Simulation summary

Formula, Space group, Functional, Result
SnPtS2Te2, P2/m, HSE06+D3(BJ), bulk elastic modulus 46 GPa
HgZn4Se4Te, Imm2, DFT-PBEsol, bulk elastic modulus 59 GPa
Cu2Al2Se3S, C2, DFT-PBEsol, hole conductivity effective mass (directional harmonic mean) 0.384 m_e; G_Hill 31.13 GPa; VRH-averaged elastic modulus E 82.36 GPa; maximum zone-centre vibrational frequency of the computational cell 405.3 cm⁻¹; mixing energy relative to CuAlSe2 and CuAlS2 in the I-42d structure 3.637 meV per atom; ν_VRH 0.323
Z-phase TaCrN, P4/nmm, DFT-r2SCAN, lowest optical phonon frequency at Γ (imaginary shown as negative) 111.0 cm⁻¹